Crystal	Space group	System	observed	Method	Remark	Result
CsRbCaH4	I4mm, no. 107	+4.5% shear strain between [100] and [001]	-	r²SCAN	without LO-TO splitting	highest Γ-point phonon frequency 1095 1/cm
ordered Rb0.5K0.5ZnP	P-3m1, no. 164	-	-	r2SCAN+rVV10	-	cell volume per atom 24.7 A^3/atom
Ca2V2O7	C2/m, no. 12	-	-	PBEsol	-	lowest optical phonon frequency at Γ (imaginary shown as negative) 117.7 1/cm; relative permittivity ε_r (electronic contribution, averaged over directions) 3.772; average lattice thermal conductivity at 300 K 3.784 W/m-K; orientation-averaged phonon thermal conductivity at 300 K for isotopically pure material 3.792 W/m-K; long-wavelength index of refraction (isotropic average) 1.942
ordered Mg1.5Zn0.5SnO3	Pm, no. 6	-	-	LDA	doubtful: it includes the strain energy of another functional's geometry	formation enthalpy -2.22 eV atom⁻¹
Rb2ZrCl2Br4	C2/m, no. 12	+1% uniaxial strain along [010]	-	HSE06	-	computed band gap 4.07 eV
AlCl2I	C2/m, no. 12	-	-	r2SCAN+D3(BJ)	-	lowest optical phonon frequency at Γ (imaginary shown as negative) 35.30 1/cm
Hg6S2SeTe3	P3m1, no. 156	-	-	r²SCAN	-	cell volume per atom 31.2 A^3/atom
A15 Mo3Pt	Pm-3n	-	a = 4.987 Å	PBEsol	-	unit cell dimension a 4.956 angstrom; D_calc 13.17 g/cm^3; nearest-neighbor distance averaged over all atoms 2.551 angstrom; mean nearest-neighbour (NN) distance of molybdenum for a coordination number of 14 2.880 angstrom
CoNi3Te8	R-3	-	-	PET-OMat-S (machine-learned potential)	-	compression modulus 83 GPa
ZrIn2Ga	I4/mmm	-	-	PBEsol	-	formation enthalpy -0.39 eV atom⁻¹
NbRhAl2	P4/mmm, no. 123	-	-	PET-OMAD-S (machine-learned potential)	-	formation enthalpy -0.67 eV atom⁻¹
CuPd2In3	P-3m1, no. 164	-	-	SevenNet-0 (machine-learned potential)	-	lowest optical phonon frequency at Γ (imaginary shown as negative) 38.82 1/cm